DFT results

When C₇H₃NO₆U in P2₁2₁2₁ is calculated with r2SCAN with spin–orbit coupling, the SOC-induced valence-band spin splitting is 14 meV and the magnitude of the conduction-band spin splitting is 4 meV.